Computed values

At the DFT (LDA) level, the (100) surface of rutile GeO2 (space group P42/mnm) (6.6 Å film) shows an electron affinity of 6.37 eV.

According to DFT (PBE), ordered ScTa0.5Nb0.5O4(010) surface (space group Cmmm) (10.4 Å thick film) has an electron affinity of 5.03 eV.

According to DFT (LDA), a 2D sheet of CrSiTe3 (space group R-3) (2-layer stack) has an electron affinity of 4.80 eV.

At the DFT (PBEsol) level, HgTe6Zn5(010) surface (space group Cm) (19.5 Å thick film) shows an electron affinity of 3.86 eV.

At the PBE+D3(BJ) level, a (11-20) slab of As2CdSi (ca. 8 Å thick, in the ordered crystal's own setting, outermost As sites occupied by Bi) shows an electron affinity of 4.16 eV.

According to PBE+D3, a 2D sheet of BN has an electron affinity of 1.21 eV.

Experiment gives GeTe (R3m) an electron affinity of 4.2 eV (2e+20 carriers per cm³, from Al-Al2O3-GeTe junction, tunnelling). According to DFT (PBE), the (11-20) surface of alpha-GeTe (space group R3m) (4.2 Å film) has an electron affinity of 4.07 eV.

According to RPBE, ordered CdSe0.5Te0.5(11-20) surface (space group P3m1) (6.8 Å thick film) has an electron affinity of 3.81 eV.

According to HSEsol, a 2D sheet of SbScSeTe2 (remark: doubtful) has an electron affinity of 5.17 eV.

In the lab, AlN (phase not stated) shows an electron affinity of 1.9 eV (clean surface, approximate). At the DFT (PBE) level, the (0001) surface of layered hexagonal AlN (space group P63/mmc) (18.8 Å film) shows an electron affinity of 1.97 eV.

At the DFT (r2SCAN) level, zinc blende GdO(110) surface (7.6 Å thick film) (remark: not the ground state) shows an electron affinity of 2.73 eV.

At the RPBE level, ordered Sn0.5Si0.5O2(100) surface (space group I-4) (10.5 Å thick film) shows an electron affinity of 5.11 eV.